## In₂SrI₄ (C2/m), -2.4% biaxial strain in the (010) plane, other dimensions held
r2SCAN+rVV10 results
remark: without LO-TO splitting
highest Γ-point phonon frequency: 142 cm-1

## Hf2TiSiC4 (P3m1)
PBEsol results
average volume per atom: 13.7 Å³/atom

## VWS2Te2 (P3m1), on the lattice of NbWS2Te2
HSE06 results
net magnetization: 0.20 Bohr magnetons per atom

## AlGa₃Sb₄ (Amm2)
DD-RSH-CAM results
calculated minimum direct band gap: 0.843 eV

## Cs2KNaOAt2 (Immm)
PET-MAD-S 1.6 (machine-learned potential) results
GH: 5.53 GPa
VRH Young's modulus: 14.23 GPa
highest phonon frequency at q = 0 for the cell used in the calculation: 255.4 cm-1
Poisson's ratio (Hill): 0.287
vL (polycrystal): 2.046 km s⁻¹
polycrystalline transverse sound velocity: 1.118 km s⁻¹

## BiSrBO₄ (C2/m)
r2SCAN+D3(BJ)-ATM results
lowest zone-center optical phonon frequency (negative if imaginary): 47.63 cm-1
average ε∞: 4.031
zero-frequency electronic refractive index (directional average): 2.008

## CuKSe (Cmcm)
r2SCAN+D3(BJ)-ATM results
E_f: -0.74 eV per atom

## ZnCdMgO₃ (P2₁/m)
HSE06 results
calculated bandgap energy: 2.58 eV

## Pb₂Na₂Se₃ (C2/m)
PBEsol results
lowest zone-center optical phonon frequency (negative if imaginary): 47.34 cm-1
average ε∞: 7.800
zero-frequency electronic refractive index (directional average): 2.793

## LiLaNCl (R3m)
MGGAC results
calculated bandgap energy: 2.84 eV

## LT-PtTiGe, +0.8% biaxial strain in the (001) plane
RS-DDH results
calculated bandgap energy: 1.20 eV

## CdHe₂HfF₆ (Fm3̄m), on the lattice of CdHe2TiF6
DSH results
calculated bandgap energy: 13.06 eV